Calculated properties

compound	symmetry	case	method	remark	result
Y4N2S2Se	C2/m	neutral Se antisite on the S site (Se_S), supercell of 27 atoms	DFT-r2SCAN	-	mean outward relaxation of the nearest neighbours around the defect 0.038 Å; maximum host-atom displacement 0.057 Å
V4Pd5	I4/mmm	-	HISS	-	D(E) averaged from about 0.2 eV below to about 0.2 eV above EF 0.807 states/eV per atom
InGa7Sb8	Fmm2	Al-on-Ga substitution (Al_Ga) (site 3 of 3), with 7.14% aluminum	DFT-HSE06	-	theoretical maximum gap around the Fermi energy 0.701 eV; theoretical E_LUMO − E_HOMO 0.701 eV
YZn4Ga2	Cmmm	(110) facet, 11.6 Å slab	DFT-r2SCAN	-	average nearest-neighbor distance 2.577 Å; film thickness (nucleus to nucleus) 10.98 Å; smallest interatomic separation 2.440 Å
Ni3InN	Pm-3m	Sc substituting for In, 1 in 8	rev-vdW-DF2	doubtful: it includes the strain energy of another functional's geometry	ΔE_sub -1.3 eV
Al2MoO6	P42/mnm	-	DFT-PBEsol	-	elastic stiffness c13 135.7 GPa; elastic stiffness c33 486.9 GPa; elastic stiffness c44 133.8 GPa; ν (Hill average) 0.263; longitudinal sound velocity vl (polycrystalline) 9.111 km/s; transverse elastic wave velocity in the polycrystal 5.164 km/s
BaSr2Zr2PbO9	P3m1	-	DFT-r2SCAN	-	CBM effective mass 0.66 m0
Ca3Pd2	R-3	neutral vacant Ca site (Va_Ca) (4-fold site), supercell of 30 atoms	HISS	-	D(E) averaged from about 0.4 eV below to about 0.4 eV above EF 0.367 states/eV per atom